DFT (LDA) gives a neutral Au-on-Bi antisite in K5AuBi2 (R-3m) (32-atom cell) (remark: doubtful: the moment doesn't fit the electron count, so bands are partly filled on this k-mesh) a total magnetic moment per cell of 1.071 μB and a largest atomic spin magnetic moment of 0.209 μB.
DFT (LDA) predicts that a neutral F interstitial in BN (F-43m) (54-atom cell) has a total magnetic moment per cell of 1 μB and a largest atomic spin magnetic moment of 0.291 μB.
r²SCAN+D3(BJ)-ATM gives a neutral F vacancy defect (5-fold site) in tetragonal Rb<sub>2</sub>CuF<sub>5</sub> (No. 123) (supercell of 32 atoms) a total magnetic moment per cell of 1 μB and a largest atomic spin magnetic moment of 1.155 μB.
DFT (LDA) gives S incorporated on the Cl sublattice in cubic Sn<sub>2</sub>F<sub>3</sub>Cl (No. 198) (1/4 substitution) (remark: doubtful) a total magnetic moment per cell of 0.192 μB and a largest atomic spin magnetic moment of 0.057 μB.
GAM gives a neutral H interstitial in monoclinic Y<sub>2</sub>MnNiO<sub>6</sub> (No. 12) (supercell of 40 atoms) a total magnetic moment per cell of 21 μB and a largest atomic spin magnetic moment of 3.146 μB.
DFT-r2SCAN predicts that Cu substituting for In (site 1 of 2) in monoclinic InVO4 (C2/m) (1 in 4) has a total magnetic moment per cell of 2 μB and a largest atomic spin magnetic moment of 1.003 μB.
r²SCAN+rVV10 predicts that As incorporated on the Se sublattice in trigonal BeSe (No. 164) (1/18 substitution) (remark: doubtful: the moment doesn't fit the electron count, so bands are partly filled on this k-mesh) has a total magnetic moment per cell of 0.778 μB and a largest atomic spin magnetic moment of 0.151 μB.
vdW-DF2 predicts that Ti incorporated on the Sc sublattice in rhombohedral ScBiSe<sub>3</sub> (No. 160) (14.3% Ti doping) has a total magnetic moment per cell of 0.999 μB and a largest atomic spin magnetic moment of 0.762 μB.
PBEsol+D3(BJ) predicts that Pb substituting for Ag (site 3 of 3) in Ag3Cu3P2S8 (P1) (1 in 6) has a total magnetic moment per cell of 0.992 μB and a largest atomic spin magnetic moment of 0.135 μB.
vdW-DF2 gives P incorporated on the S sublattice in tetragonal CdHgC<sub>4</sub>N<sub>4</sub>S<sub>4</sub> (No. 82) (12.5% P doping) a total magnetic moment per cell of 1 μB and a largest atomic spin magnetic moment of 0.350 μB.
optPBE-vdW gives a neutral Co vacancy defect in orthorhombic CoGeTe (No. 61) (supercell of 24 atoms) (remark: doubtful) a total magnetic moment per cell of 0.342 μB and a largest atomic spin magnetic moment of 0.061 μB.
DFT-r2SCAN gives N incorporated on the O sublattice (2-fold site) in tetragonal Ca<sub>3</sub>Ga<sub>2</sub>O<sub>6</sub> (No. 139) (16.7% N doping) a total magnetic moment per cell of 1 μB and a largest atomic spin magnetic moment of 0.705 μB.
DFT (LDA) gives a Brᵢ⁰ center in CsMgBr₃ (#194) (calculated in a cell of 30 atoms) a total magnetic moment per cell of 1 μB and a largest atomic spin magnetic moment of 0.330 μB.
v2-sregTM predicts that a neutral P vacancy defect (site 3 of 5) in monoclinic Ba<sub>2</sub>P<sub>7</sub>Br (No. 11) (supercell of 40 atoms) has a total magnetic moment per cell of 1.044 μB and a largest atomic spin magnetic moment of 0.094 μB.
r²SCAN+D3(BJ) gives Sn substituting for Sc in ScSCl (Pmmn) (1 in 8) a total magnetic moment per cell of 0.997 μB and a largest atomic spin magnetic moment of 0.260 μB.
r²SCAN+D4 gives Cl substituting for O in Bi2CuO4 (P4/ncc) (1 in 16) (remark: not the ground state) a total magnetic moment per cell of 3 μB and a largest atomic spin magnetic moment of 0.570 μB.
r²SCAN+D3(BJ) predicts that Se incorporated on the Br sublattice in tetragonal K<sub>4</sub>OBr<sub>2</sub> (No. 139) (1/10 substitution) has a total magnetic moment per cell of 1 μB and a largest atomic spin magnetic moment of 0.211 μB.
DFT-PBEsol predicts that Ge incorporated on the Ga sublattice in tetragonal In<sub>3</sub>GaSb<sub>4</sub> (No. 115) (1/4 substitution) (remark: doubtful) has a total magnetic moment per cell of 0.243 μB and a largest atomic spin magnetic moment of 0.031 μB.
r²SCAN+rVV10 predicts that Co substituting for Si (site 3 of 7) in Ge5Si7 (Pmm2) (1 in 28) has a total magnetic moment per cell of 1 μB and a largest atomic spin magnetic moment of 1.323 μB.
DFT-r2SCAN predicts that a neutral native Se interstitial in monoclinic NaCuMnSe<sub>2</sub> (No. 8) (supercell of 30 atoms) has a total magnetic moment per cell of 0.002 μB and a largest atomic spin magnetic moment of 4.141 μB.
r²SCAN+D3(BJ)-ATM gives a neutral native F interstitial in cotunnite-type CaF<sub>2</sub> (supercell of 48 atoms) a total magnetic moment per cell of 1 μB and a largest atomic spin magnetic moment of 0.480 μB.
vdW-DF-C09 predicts that Ag substituting for Sc in wolframite-type ScTaO4 (P2/c) (1 in 4) has a total magnetic moment per cell of 1.978 μB and a largest atomic spin magnetic moment of 0.710 μB.
DFT-PBEsol gives Ta incorporated on the Ge sublattice in stannite-type Cu<sub>2</sub>ZnGeTe<sub>4</sub> (1/4 substitution) (remark: doubtful) a total magnetic moment per cell of 0.474 μB and a largest atomic spin magnetic moment of 0.234 μB.
r²SCAN+D3(BJ)-ATM predicts that Cu incorporated on the Mg sublattice (next to 1 S and 3 Se) in monoclinic MgCdSSe (No. 8) (1/8 substitution) (remark: doubtful: the moment doesn't fit the electron count, so bands are partly filled on this k-mesh) has a total magnetic moment per cell of 0.829 μB and a largest atomic spin magnetic moment of 0.319 μB.
DFT-PBEsol predicts that Al incorporated on the Sn sublattice (site 2 of 2) in monoclinic SrCa<sub>3</sub>Sn<sub>4</sub>O<sub>12</sub> (No. 6) (1/8 substitution) has a total magnetic moment per cell of 1 μB and a largest atomic spin magnetic moment of 0.205 μB.
DFT (LDA) gives S incorporated on the N sublattice (next to 3 V and 3 Zr) in rhombohedral Zr<sub>2</sub>Ti<sub>2</sub>VN<sub>5</sub> (No. 160) (1/20 substitution) (remark: doubtful: the cells may be in different spin or electronic states, so their differences needn't come from the stated change) a total magnetic moment per cell of 0.001 μB and a largest atomic spin magnetic moment of 0.001 μB.
DFT-r2SCAN predicts that a neutral Br vacancy defect (site 2 of 3) in monoclinic Na<sub>3</sub>VBr<sub>6</sub> (No. 5) (supercell of 30 atoms) has a total magnetic moment per cell of 7 μB and a largest atomic spin magnetic moment of 2.310 μB.
BLYP gives a neutral Mg vacancy defect (site 3 of 3) in tetragonal CaMg<sub>6</sub>VO<sub>8</sub> (No. 123) (supercell of 32 atoms) a total magnetic moment per cell of 4 μB and a largest atomic spin magnetic moment of 1.840 μB.
r²SCAN+D3(BJ) gives In incorporated on the Ge sublattice in wurtzite-derived MgGeN<sub>2</sub> (1/8 substitution) a total magnetic moment per cell of 0.927 μB and a largest atomic spin magnetic moment of 0.207 μB.
r²SCAN+D3(BJ) gives P incorporated on the O sublattice in orthorhombic KO<sub>2</sub>Cl (No. 63) (6.25% P doping) a total magnetic moment per cell of 1 μB and a largest atomic spin magnetic moment of 0.303 μB.
DFT-r2SCAN predicts that a neutral Ga vacancy defect (site 2 of 3) in monoclinic Ga<sub>3</sub>AlNAs<sub>3</sub> (No. 6) (supercell of 32 atoms) (remark: doubtful: the moment doesn't fit the electron count, so bands are partly filled on this k-mesh) has a total magnetic moment per cell of 0.777 μB and a largest atomic spin magnetic moment of 0.132 μB.
DFT-PBEsol predicts that Al incorporated on the Mg sublattice in orthorhombic MgVO<sub>3</sub> (No. 63) (1/6 substitution) (remark: doubtful: the moment doesn't fit the electron count, so bands are partly filled on this k-mesh) has a total magnetic moment per cell of 6.85 μB and a largest atomic spin magnetic moment of 1.069 μB.